Computed values

Q: What does SOGGA11-X give for V_{Se}^× in FeSeO3F in P2_1/c, No. 14 (48-site supercell) (remark: not the ground state)?
A: The calculated E_LUMO − E_HOMO is 2.831 eV, the net spin magnetization integrated over the cell is 40 μ_B and the largest on-site spin moment is 4.356 μ_B.

Q: What does HISS give for a neutral V vacancy in VTaO4 in P2/c (24-atom cell)?
A: The calculated E_LUMO − E_HOMO is 3.354 eV, the net spin magnetization integrated over the cell is 3 μ_B and the largest on-site spin moment is 0.858 μ_B.

Q: What does HSE06+D3(BJ) give for V_{Sn}^× (site 4 of 4) in MgCdSn4O6 in Cm, No. 8 (36-site supercell)?
A: The calculated E_LUMO − E_HOMO is 1.219 eV.

Q: What does LDA (VWN) give for YScN2 in P-3m1, No. 164?
A: The calculated E_LUMO − E_HOMO is 0.000 eV.

Task: estimate the DFT-r2SCAN result for a neutral In-on-As antisite in In2AsBi in P-4m2 (32-atom cell).
Answer: calculated E_LUMO − E_HOMO 0.000 eV

Q: What does RS-DDH give for Sb_{S} (site 2 of 5) in CdZn7S5Se3 in P3m1, No. 156 (1 out of 15)?
A: The calculated E_LUMO − E_HOMO is 0.000 eV.

Task: estimate the DFT-HSE06 result for a neutral Sc vacancy (site 3 of 3) in YSc6InN8 in P4/mmm (32-atom cell).
Answer: calculated E_LUMO − E_HOMO 0.000 eV and largest on-site spin moment 0.302 μ_B

Task: estimate the DSH result for Mn_{i}^× in SrB2MnO6 in R-3, No. 148 (40-site supercell).
Answer: calculated E_LUMO − E_HOMO 2.967 eV, net spin magnetization integrated over the cell 19 μ_B and largest on-site spin moment 4.356 μ_B

Q: What does rev-vdW-DF2 give for Ba2RuAlO6 in R-3m, No. 166 (remark: not the ground state)?
A: The calculated E_LUMO − E_HOMO is 0.000 eV.

Task: estimate the DFT-HSE06 result for W_{Zn} in chalcopyrite zinc tin arsenide in I-42d, No. 122 (1 out of 8).
Answer: calculated E_LUMO − E_HOMO 0.000 eV

Task: estimate the DFT-PBEsol result for Pb_{In} (site 2 of 2) in In3Al3B2N8 in Cmm2, No. 35 (1 out of 6).
Answer: calculated E_LUMO − E_HOMO 0.000 eV

Task: estimate the DFT-PBEsol result for Cu substituting for Al (next to 3 C) in Al6C3N2 in R-3m (4.17% Cu).
Answer: calculated E_LUMO − E_HOMO 0.000 eV

Task: estimate the DFT-HSE06 result for Sb_{Se} (site 2 of 4) in Mg3Cd3S2Se4 in Cm, No. 8 (1 out of 12).
Answer: calculated E_LUMO − E_HOMO 0.731 eV, net spin magnetization integrated over the cell 1 μ_B and largest on-site spin moment 0.320 μ_B

Q: What does DFT-HSE06 give for Na_{Zn} in hexagonal zinc metatitanate (1 out of 8) (remark: doubtful: a missing or small moment may come from starting with too little spin, or none)?
A: The calculated E_LUMO − E_HOMO is 0.000 eV.

Q: What does DFT-HSE06 give for RbCrI3 in P-1, No. 2 (remark: doubtful)?
A: The calculated E_LUMO − E_HOMO is 1.089 eV.

Task: estimate the DD-RSH-CAM result for In substituting for W in WO3 in P-421m (1 in 8).
Answer: calculated E_LUMO − E_HOMO 2.284 eV, net spin magnetization integrated over the cell 3 μ_B and largest on-site spin moment 0.984 μ_B

Task: estimate the HSE12 result for Zr_{Pd}^× in LiZrPdIn in F-43m, No. 216 (32-site supercell) (remark: doubtful: the moment doesn't fit the electron count, so bands are partly filled on this k-mesh).
Answer: calculated E_LUMO − E_HOMO 0.000 eV, net spin magnetization integrated over the cell 3.25 μ_B and largest on-site spin moment 0.901 μ_B

Task: estimate the r2SCAN+D3(BJ)-ATM result for Re_{Ga} in digallium pentatelluride in I4/m, No. 87 (1 out of 8).
Answer: calculated E_LUMO − E_HOMO 0.120 eV

Q: What does DFT-HSE06 give for Si substituting for N (site 4 of 5) in Sc3GaN4 in Pmmm (12.5% Si)?
A: The calculated E_LUMO − E_HOMO is 0.000 eV.

Task: estimate the DFT (LDA) result for Zn_{Cd} (site 4 of 4) in Cd4HgSeTe4 in Cm, No. 8 (1 out of 12).
Answer: calculated E_LUMO − E_HOMO 0.000 eV

Task: estimate the DD-RSH-CAM result for a neutral Pb-on-Fe antisite (site 2 of 2) in PbFe2P4O14 in P-1 (42-atom cell) (remark: not the ground state).
Answer: calculated E_LUMO − E_HOMO 2.242 eV, net spin magnetization integrated over the cell 16 μ_B and largest on-site spin moment 4.432 μ_B

Task: estimate the r2SCAN+D4 result for Ga8As7Sb in P3m1, No. 156.
Answer: calculated E_LUMO − E_HOMO 0.121 eV

Q: What does DFT-PBEsol give for H_{i}^× in K2RuO2F4 in C2/m, No. 12 (36-site supercell)?
A: The calculated E_LUMO − E_HOMO is 0.279 eV.

Task: estimate the DFT-HSE06 result for Te_{Sb}^× (next to 2 Se and 4 Te) in a sheet of Sb2SeTe2 (20-site supercell).
Answer: calculated E_LUMO − E_HOMO 0.000 eV

Q: What does DD-RSH-CAM give for Br_{Se} in KLi2SbSe4 in I-42m, No. 121 (1 out of 16)?
A: The calculated E_LUMO − E_HOMO is 1.333 eV, the net spin magnetization integrated over the cell is 1 μ_B and the largest on-site spin moment is 0.279 μ_B.

Q: What does DFT-HSE06 give for Sb substituting for Ge in AgCuHgGeTe4 in I-4 (1 in 4)?
A: The calculated E_LUMO − E_HOMO is 0.000 eV.

Q: What does optB88-vdW give for Cd_{Zn} (site 1 of 3) in Cu6Zn3Sn3S8Se4 in Cm, No. 8 (1 out of 6)?
A: The calculated E_LUMO − E_HOMO is 0.050 eV.

Task: estimate the HISS result for V_{N}^× (site 4 of 5) in In2Al3N5 in R3m, No. 160 (40-site supercell).
Answer: calculated E_LUMO − E_HOMO 0.000 eV and largest on-site spin moment 0.032 μ_B

Q: What does DFT-HSE06 give for Si_{Cd} in chalcopyrite cadmium germanium arsenide (1 out of 8)?
A: The calculated E_LUMO − E_HOMO is 0.000 eV.

Q: What does WC give for Pb_{In} (site 1 of 2) in In3Ga2P2Sb3 in C2, No. 5 (1 out of 9)?
A: The calculated E_LUMO − E_HOMO is 0.000 eV.

Q: What does DD-PBE0 give for V_{H}^× (site 2 of 2) in BaH4P2O8 in Pccn, No. 56 (60-site supercell)?
A: The calculated E_LUMO − E_HOMO is 5.065 eV, the net spin magnetization integrated over the cell is 1 μ_B and the largest on-site spin moment is 0.577 μ_B.

Task: estimate the HISS result for V_{In}^× (site 3 of 7) in In7PAs4Sb2 in R3m, No. 160 (42-site supercell).
Answer: calculated E_LUMO − E_HOMO 0.000 eV